Computed values

When CuInTe2 (I-42d) is measured, the band gap is 0.96 eV (approximate). With HSE12s, we obtain for CuAu-ordered CuInTe2 (P-4m2) (remark: doubtful: the k-points may have missed a band edge, or a crossing of bands) a computed band gap of 0.92 eV.

Calculations on orthorhombic In<sub>4</sub>AlP<sub>3</sub>Sb<sub>2</sub> (Imm2, no. 44) (at 8 GPa) with PBEsol yield a computed band gap of 0.43 eV.

With MACE-MPA-0 (machine-learned potential), we obtain for trigonal AuCuGa (P3m1, no. 156) a formation energy of -0.07 eV/atom.

With PBEsol, we obtain for CdAgBi (P63mc) a density of states within about 0.2 eV of the Fermi level of 0.387 states/eV per atom, a shear modulus (Hill average) of 7.67 GPa, a Young's modulus (Hill average) of 22.08 GPa, an elastic constant C11 of 73.74 GPa, an elastic constant C12 of 67.86 GPa and an elastic constant C13 of 49.15 GPa.

With rVV10, we obtain for trigonal Sn<sub>3</sub>STe<sub>5</sub> (P3m1, no. 156) a computed band gap of 0.00 eV.

Calculations on monoclinic Hf<sub>5</sub>Te (C2/m, no. 12) with PBEsol (remark: without LO-TO splitting) yield a highest zone-center phonon of 147 cm-1.

Calculations on V3Ni (Pm-3n) with PET-OMAD-S (machine-learned potential) yield a shear modulus (Hill average) of 101.8 GPa, a Young's modulus (Hill average) of 261.2 GPa, an elastic constant C11 of 367.0 GPa, an elastic constant C12 of 117.6 GPa, an elastic constant C44 of 88.83 GPa and a Poisson's ratio (Hill average) of 0.283.

With LDA, we obtain for Sc2Co3Ga (R-3m) (+1% uniaxial strain along [1-100], other dimensions held) a computed band gap of 0.00 eV.

With PBEsol, we obtain for hexagonal TiPtGe (P6<sub>3</sub>/mmc, no. 194) a formation energy of -0.78 eV/atom.

With PBEsol, we obtain for triclinic MgGa<sub>2</sub>S<sub>3</sub>Te (P1, no. 1) a volume of 24.2 Å³/atom.

With LDA, we obtain for Ag2TeI4 (I4/m) (+0.8% biaxial strain in the (100) plane) a computed band gap of 1.42 eV.

Calculations on tetragonal RbKTe (P4/nmm, no. 129) with PET-OMat-S (machine-learned potential) (remark: without LO-TO splitting) yield a highest zone-center phonon of 133 cm-1.

Calculations on monoclinic SbTe<sub>5</sub> (P2/m, no. 10) (+2% biaxial strain in the (001) plane) with HSEsol yield a computed band gap of 0.00 eV.

Calculations on tetragonal WPdSi<sub>2</sub> (P4/mmm, no. 123) with PET-OMAD-S (machine-learned potential) yield a lowest optical phonon at the zone centre (negative if imaginary) of 47.54 cm⁻¹.

Calculations on W2Ru (P4/mmm) (on the lattice of Ta2Ru) with HSE12 yield a density of states within about 0.2 eV of the Fermi level of 0.797 states/eV per atom.

Calculations on Zr3S5Se (Cm) with PET-MAD-S 1.6+D3(BJ) (machine-learned potential) yield a volume of 23.2 Å³/atom.

Experimentally, GaSe (phase not stated) has a smallest direct gap of 2.13 eV (single crystal, 10 K, direct, at zone centre, n=1 exciton energy plus binding energy, excitonic reflection spectrum). With r²SCAN+D3(BJ)-ATM, we obtain for γ′-GaSe (R-3m, no. 166) a computed smallest direct gap of 1.327 eV.

With PBEsol, we obtain for KCdSbBrCl5 (P1) a bulk modulus of 14 GPa.

Calculations on tetragonal MoRhCu<sub>2</sub> (P4/mmm, no. 123) with PET-MAD-S 1.6 (machine-learned potential) (remark: doubtful: the cell is unstable against strain in DFT) yield an elastic constant C44 of 63.67 GPa and a Poisson's ratio (Hill average) of 0.406.

Calculations on tetragonal InSbTe<sub>2</sub> (P4/mmm, no. 123) with LDA yield a volume of 29.9 Å³/atom.

With r2SCAN, we obtain for tetragonal NaBaAgSnS<sub>4</sub> (I-4, no. 82) (at 2 GPa) a change in volume of -4.578 %.

With PBEsol, we obtain for rhombohedral Nb<sub>2</sub>GaC (R3m, no. 160) (remark: without LO-TO splitting) a highest zone-center phonon of 654 cm-1.

Calculations on Sc2PN (P4/mmm) (at 1.5 GPa) with HSE06 (remark: without LO-TO splitting) yield a highest zone-center phonon of 459 cm-1.

Calculations on tetragonal Hf<sub>2</sub>Co (I4/mcm, no. 140) with LAK yield a volume of 18.6 Å³/atom.